Computed values

compound, space group, theory, result
Ba2AgO2Cl2, No. 139, isotropic Eliashberg theory in r²SCAN, isotropic Eliashberg Tc 0.0 K
PdBeSi, No. 216, DFT-r2SCAN, "smallest principal value of ħω_p 8.89 eV; planar-surface αs 13 %; plasmonic figure of merit −ε′/ε″ at 532 nm 4.85; reflectance at 532 nm 89 %; T_vis (daylight, 10 nm thick film) 55 %; reflectivity difference ΔR between polarisations at λ = 532 nm 0 points"
LuAgS2, No. 109, DFT-r2SCAN, high-frequency dielectric constant ε∞ 7.08
Pb2MgTeO6, Fm-3m, DFT-r2SCAN, hole effective mass in the heaviest direction 1.09 m₀; energy separation between the highest and second-highest valence bands at the VBM k-point 0.05 eV; smallest vertical gap to the next band up among states near the conduction band edge 3.59 eV; minimum splitting between the top two valence bands near the VBM 0.00 eV; absolute CBM offset between spin channels 0.00 eV; magnitude of the exchange splitting of the valence band edge 0.00 eV
NaInTe2, R-3m, DFT-HSE06, calculated min. direct gap 0.88 eV
BaZn2Si2, No. 139, DFT-r2SCAN, "bandwidth of hyperbolic dispersion 0.00 eV; CIELAB chroma C*ab 3; CIELAB lightness 77; a* (+ red, − green) 0.00; CIELAB b* -3; smallest principal value of ħω_p 3.16 eV"
Pb2NbS2, R3m, "r²SCAN+rVV10, from the optical spectrum", intraband plasma energy ħω_p 5.38 eV
half-Heusler TiPdSb, -, DFT-r2SCAN, calculated Eg 0.00 eV
Ca2HgN, No. 63, "r²SCAN+rVV10, from the optical spectrum", intraband plasma energy ħω_p 3.42 eV
KNa(IO3)2, Pc, DFT-r2SCAN, "maximum thickness-mode coupling k_t² for longitudinal bulk acoustic waves 44.9 %; piezoelectric charge coefficient d33 along the direction of its maximum 70.8 pC/N; maximum longitudinal piezoelectric constant e33 1.30 C m⁻²; largest transverse piezoelectric stress coefficient e31,f of a film clamped in plane 0.75 C m⁻²; highest longitudinal piezoelectric g constant 453.0 mV m/N; hydrostatic piezoelectric strain constant 40.1 pC/N"
ordered Sn0.5Ge0.5F2, No. 20, DD-r²SCANH with spin-orbit coupling, calculated Eg 5.97 eV
LiSr2Ge3, Fmmm, DFT-r2SCAN, ρ 4.44 g cm⁻³; ΔE vs. competing phases -2 meV/atom; cohesion energy 3.45 eV atom⁻¹; DOS at the Fermi level 0.18 per eV per atom